Calculated properties

NiAl(110) bonded to ζ-Fe2N-structured Mo2C(101) was studied in r²SCAN+rVV10, where its spacing equals 1.90 Å.
Within r²SCAN+rVV10, V(110) bonded to A-type sesquioxide-structured La2O3(0001) is found to have a spacing of 1.17 Å.
Within r²SCAN+rVV10, Re(0001) bonded to scheelite-structured SrMoO4(112) is found to have a spacing of 1.28 Å.
In(101) bonded to fluorite-structured ThO2(111) was studied in r²SCAN+rVV10, where its spacing equals 2.68 Å.
Ag(111) bonded to zircon-structured HfSiO4(100) was studied in r²SCAN+rVV10, where its spacing equals 2.21 Å.
W(110) on HfO2(100) (polar orthorhombic hafnia structure) was studied in r²SCAN+rVV10, where its spacing equals 1.52 Å.
Within r²SCAN+rVV10, Cr(110) bonded to orthorhombic perovskite-structured NaTaO3(010) is found to have a spacing of 1.44 Å.
Within r²SCAN+rVV10, Pd(001) on NaTaO3(010) (orthorhombic perovskite structure) is found to have a spacing of 2.18 Å.